LDA run on ordered Cs0.5K1.5AuBi (Pm, #6) finished: electron effective mass = 0.25 electron masses
r²SCAN+rVV10 run on Sn2HfSiO6 (R3) finished: electron effective mass = 0.96 electron masses
r2SCAN run on Ba2CaCdC4O12 (Pm, #6) (remark: doubtful) finished: electron effective mass = 1.00 electron masses
rev-vdW-DF2 run on ordered CdS0.6Te0.4 (I-4m2, #119) finished: electron effective mass = 0.05 electron masses
PBEsol run on KNaCuAs (Ama2, #40) finished: electron effective mass = 0.31 electron masses
HSE06 run on CaAl2P2 (R-3m, #166) finished: electron effective mass = 0.34 electron masses
MN15-L run on Mg4CdS5 (I-4m2) finished: electron effective mass = 0.31 electron masses
LDA run on Cs4RbCuO2Te (P4/mmm) finished: electron effective mass = 0.42 electron masses
r2SCAN run on LiCuHgSnS4 (I-4, #82) finished: electron effective mass = 0.15 electron masses
LDA run on CuAg2C3N3Se2S (Cm) finished: electron effective mass = 0.50 electron masses
LDA run on ScBiAs2O8 (Pnc2, #30) (remark: doubtful) finished: electron effective mass = 1.73 electron masses
PBEsol run on ordered Mg0.5Zn0.5S0.25Te0.75 (Cm, #8) finished: electron effective mass = 0.16 electron masses
r2SCAN run on Pb3HgS2Te2 (P3m1, #156) (remark: doubtful: the gap is so narrow that the bands may be inverted) finished: electron effective mass = 0.19 electron masses
TASK run on KBiW2O8 (I-4, #82) finished: electron effective mass = 1.04 electron masses
r²SCAN+D3(BJ)-ATM run on HgTlAlSeTe3 (P1) (remark: doubtful) finished: electron effective mass = 0.23 electron masses
AK13 run on PbSi4C5 (Imm2) finished: electron effective mass = 0.42 electron masses
WC run on AgAlGeS4 (I-4) finished: electron effective mass = 0.59 electron masses
PBEsol run on KCP (Cc, #9) finished: electron effective mass = 1.45 electron masses
HSEsol run on LiSr2AgO4 (P4/mmm, #123) finished: electron effective mass = 0.96 electron masses
PBEsol+U run on CaCdSi2N4 (I-4, #82) finished: electron effective mass = 0.34 electron masses
PBEsol run on ordered Li2Te0.5Se0.5S2 (C2/m, #12) finished: electron effective mass = 0.35 electron masses
r2SCAN run on ordered Ta0.5Nb0.5N (Pmm2, #25) finished: electron effective mass = 0.49 electron masses
LDA run on Mg2HgZn2Se5 (R3m) finished: electron effective mass = 0.07 electron masses
PBEsol run on Cs3K3BrCl2I3 (Cm, #8) finished: electron effective mass = 0.36 electron masses
r²SCAN+rVV10 run on FeGa2 (Fddd, #70) finished: electron effective mass = 4.64 electron masses
rMS-RPBEl run on NaRbSe (P4/nmm) finished: electron effective mass = 0.31 electron masses
r2SCAN run on TlSbTeO6 (P312, #149) finished: electron effective mass = 0.39 electron masses
PBEsol run on Ba4Zr3O10 (I4/mmm) finished: electron effective mass = 0.51 electron masses
PBEsol run on Cs3Bi3Se5S (Cm, #8) finished: electron effective mass = 0.17 electron masses
PBEsol run on filled β-cristobalite-type CsTaN2 (Fd-3m) finished: electron effective mass = 0.37 electron masses
r2SCAN run on ordered Rb0.5Li0.5I (Cmcm, #63) finished: electron effective mass = 0.34 electron masses
r²SCAN+rVV10 run on ordered Li0.5Na0.5AgI2 (I-42m, #121) finished: electron effective mass = 0.28 electron masses